compound; system; functional; remark; anharmonic vibrational frequency in the Morse approximation [1/cm]
α-cristobalite SiO2(101) with 4.9 single silanols per nm²; band of the O-H stretch of weakly hydrogen-bonded OH bonded to Hf and Si (one mode per cell) at the reacting site after the step B-O-H* + Hf(NMe2)4 → B-O-Hf(NMe2)3* + HNMe2 (earlier: BCl3 binds at O-H and loses Cl as HCl, then H2O replaces the grafted group's Cl with OH, releasing HCl (twice)), 1.6 nm² cell; r2SCAN+rVV10; "such values missed their lab check in r2SCAN+rVV10; the product may have lower forms; rough for a hydrogen-bonded group"; 3384
(0001) surface of β-Si3N4 bearing 6.0 NH2 and 6.0 NH per square nanometer; band of the symmetric N-H stretch of weakly hydrogen-bonded NH2 bonded to Hf and Si (2 modes per cell) at the reacting site after the step N-H* + N-Hf(NH2)3* → (N)2Hf(NH2)2* + NH3 (earlier: HfCl4 binds at N-H and loses Cl as HCl, then NH3 replaces the grafted group's Cl with NH2, releasing HCl (three times)), 1.5 nm² cell; r2SCAN+rVV10; "such values missed their lab check in r2SCAN+rVV10; the product may have lower forms; rough for a hydrogen-bonded group"; 3265